Calculated properties

Formula & Space group & Functional & Energy per atom referenced to the P$\bar{1}$-ordered phase with 36% unlike pairs [meV/atom] \\
\hline
Ru$_{2}$P$_{2}$SeS & P2$_{1}$ & HSE & 3.098 \\